Simulation summary

DFT (r2SCAN) run on BaSrPBr (11-20) surface (No. 160), d_slab = 6.8 Å finished: electron affinity = 2.08 eV
hybrid DFT (HSE06) run on MgCd2Hg2Te5 (Imm2), (010) surface, 9.2 Å film finished: electron affinity = 3.85 eV